When substitutional S (S<sub>C</sub>) in cubic diamond (C) (charge -1, spin 1/2, about C2v symmetry, nucleus: C with 4 C at 1.54 to 1.55 Å, 4.57 Å from the atom with the most spin, mean of 2 alike) is calculated with r2SCAN on HSE06 geometries (remark: probably depends on the cell's size; in a test radical the isotropic part was over 25% off the all-electron value), the isotropic ¹³C hyperfine coupling a is 17.0 MHz and the axial ¹³C hyperfine coupling b (A∥ = a + 2b) is -0.14 MHz. We ran HSE on Pt replacing Si (Pt<sub>Si</sub>) in 3C-SiC [F-43m] (3C polytype, charge -1, spin 3/2, about Td symmetry, nucleus: C with 3 Si at 1.85 Å and 1 Pt at 2.07 Å, 2.07 Å from the atom with the most spin, mean of 4 alike) and found that its isotropic ¹³C hyperfine coupling a is 7.82 MHz, its axial ¹³C hyperfine coupling b (A∥ = a + 2b) is 6.41 MHz, its net spin on the atom (in its Voronoi cell) is 0.270 electrons, its net s spin on the atom (in its PAW sphere) is 0.007 electrons and its net p spin on the atom (in its PAW sphere) is 0.128 electrons.